DFT results

Formula; Case; Functional; Atomic-sphere magnetic moment of the SiF group at t = 109.71 fs [μ_B]; Atomic-sphere magnetic moment of the SiF group at t = 142.41 fs [μ_B]
H-terminated Si(110) (initially one H per surface Si) with 9.6 H atoms per nm² replaced by F; recoil ejection of SiF from the surface, single trajectory, recoil energy 8.71 eV, whole SiF group kicked along the outward surface normal, 3 Si–Si bonds to the surface, group's Si atom 1.34 Å below the topmost atom, 1.25 nm² cell, 0 K; r2SCAN molecular dynamics; 0.17; 0.23